DFT results

When AuNb2S6 (C2/m) is calculated with r²SCAN+rVV10, the interband ε_2 at 3 eV is 10 and the interband ε_2 at 5 eV is 15.
We ran DFT (r2SCAN) on Ba2Ag6AuZn (C2/m) and found that its L* (CIELAB colour) is 84, its colour parameter a* is 0.00, its yellowness (b*) is 6 and its CIE 1976 a,b chroma is 6.
We ran r²SCAN+U+rVV10 on Cl8Ga2Mn (C2/m) and found that its net magnetization is 0.00 μB per atom.
When YMgIr (Pnma) is calculated with DFT (r2SCAN), the shear modulus is 40.3 GPa, the modulus of elasticity is 107 GPa, the ν is 0.32, the calculated density is 8.27 g/cm3, the incompressibility K is 99.8 GPa and the elastic anisotropy index Aᵁ is 0.24.
We ran r²SCAN+rVV10 on AcILiN (R3m) and found that its nearest-neighbour Li–N distance is 1.88 Å, its nearest-neighbour Ac–N distance is 2.46 Å and its nearest-neighbour Li–I distance is 2.77 Å.
We ran DFT (r2SCAN) on Sr3InGaSn2 (Imm2) and found that its reflectivity for light of wavelength 450 nm is 50 %, its reflectivity for light of wavelength 550 nm is 47 %, its reflectivity for light of wavelength 633 nm is 43 % and its reflectivity for light of wavelength 650 nm is 43 %.
We ran DFT (r2SCAN) on PS2TeY4 (P2/m) and found that its interband ε_2 at 0.5 eV is 48, its interband ε_2 at 0.75 eV is 16, its interband ε_2 at 1 eV is 8.6, its interband ε_2 at 1.25 eV is 9.2, its interband ε_2 at 1.5 eV is 12 and its interband ε_2 at 2 eV is 5.1.
When Br4CdCsGa (P21/m) is calculated with r²SCAN+rVV10, the m_h* (∥ a) is 0.50 m0, the hole effective mass along b is 7.2 m0 and the effective hole mass along the ab-plane normal is 15 m0.
When Ba3Sn2Sb2 (C2/m) is calculated with r²SCAN+rVV10, the elastic constant C46 is -5.7 GPa.
We ran DFT (r2SCAN) on AsAuZr4 (P4/mcc) and found that its ρλ product along the least favorable axis is 22.5 ×10⁻¹⁶ Ω m².
When Sr4CuRu3O12 (Im-3m) is calculated with DFT (r2SCAN), the logarithmic volume derivative of the magnetic moment is 0.73 and the incompressibility K is 160 GPa.
When NSnSr2 (Cmcm) is calculated with r²SCAN+rVV10, the unscreened Drude plasma energy is 3.73 eV, the unscreened plasma energy (minimum over polarisation directions) is 0.42 eV, the energy of the lowest plasmon mode is 7.46 eV, the solar absorptance α_s (opaque) is 53 %, the visible transmittance T_vis at a film thickness of 10 nm is 40 % and the hyperbolic bandwidth is 1.70 eV.